Computed values

| crystal | space group | case | method | calculated smallest direct gap [eV] | expt. |
|---|---|---|---|---|---|
| (110) beta-Y2Si2O7 surface | - | 5.4 Å film | PBE0@PBE | 6.145 | - |
| (110) tetragonal ordered Sc0.6In0.2Al0.2N surface | I4mm | 4.5 Å film | MS2 | 0.890 | - |
| (001) monoclinic Si surface | C2/m | 11.0 Å film, hydrogen-capped | HSE06@PBE | 2.022 | bulk Si (phase not stated): smallest direct gap 3.4 eV (4.2 K, at Γ point) |
| (11-20) trigonal Hg2CdS3 surface | P3m1 | 4.2 Å film | LDA | 1.503 | - |